First-principles data

* Ti_Ir in Ir(100) (site depth 3.8 Å): BEEF-vdW on rescaled rev-vdW-DF2 geometries (remark: the same calculation in rev-vdW-DF2 missed its lab check on pure metals; the real surface reconstructs, unlike this one) reaction energy ΔE for host + Ti(s) → Ti-substituted host + Ir(s) -2.32 eV
* a free-standing (110) film of 8 cation layers cut from polar orthorhombic (Pca21) ZrO2, polar axis c, with 2 H2O taken up on each face per 37 Å² cell: r2SCAN+rVV10 (remark: not checked against measurements) ECN of cation layer 1 from each surface, averaged over the two sides 6.1, ECN of cation layer 2 from each surface, averaged over the two sides 6.5, ECN of cation layer 3 from each surface, averaged over the two sides 6.7, ECN of cation layer 4 from each surface, averaged over the two sides 6.7
* the reaction CHOH* → COH* + H* on Ru(10-15): RPBE//rev-vdW-DF2 (remark: not checked against measurements) ΔE_rxn (species adsorbed separately) -0.35 eV
* AlH₂(N(CH₃)₃)* → AlH₂* + N(CH₃)₃* on the Cu(111) surface: harmonic transition-state theory on r2SCAN+rVV10//rev-vdW-DF2 (remark: the same calculation in rev-vdW-DF2 missed its lab check on barriers) log10 of the forward rate constant in s⁻¹ at 200 °C 5.1, log10 of the forward rate constant in s⁻¹ at 300 °C 6.6, log10 of the forward rate constant in s⁻¹ at 400 °C 7.6, log10 of the backward rate constant in site⁻¹ s⁻¹ at 300 °C and unit coverages 9.0
* gaseous SiBr3, name: tribromosilyl radical: ωB97M-V without VV10//ωB97X-D3(BJ) μ 0.50 D
* isolated Al⁰–Ni⁰ atom pair, lowest electronic state found, relative to the separate atoms: scalar-relativistic MP2 (remark: not checked against measurements; far from CCSD(T), as second order isn't enough) interatomic potential at 1.3 Å 9.368 eV, interatomic potential at 1.4 Å 4.692 eV, interatomic potential at 1.5 Å 0.848 eV, interatomic potential at 1.6 Å -1.525 eV, interatomic potential at 1.8 Å -4.058 eV, interatomic potential at 2 Å -4.859 eV
* 4H-SiC, O-F pair (O_C–Fᵢ), 4H polytype, charge 0, spin 1/2, on the quasi-cubic site of C, about Cs symmetry, nucleus: F with 2 Si at 1.67 to 1.98 Å, part of the defect, 1.98 Å from the atom with the most spin: PBEsol on HSE06 geometries (remark: in a test radical the isotropic part was over 25% off the all-electron value) isotropic ¹⁹F hyperfine coupling constant 484 MHz, b(¹⁹F) in A∥ = a + 2b 7.14 MHz
* wz-AlN:Be,Hf with 8.33% Be and 8.33% Hf as percentages of all cation sites, stress-free, one quasi-random Al40Be4Hf4N48 cell, single domain: r2SCAN+rVV10 (remark: not checked against measurements) C11 369 GPa, C12 141 GPa, C13 119 GPa, C33 310 GPa, C44 112 GPa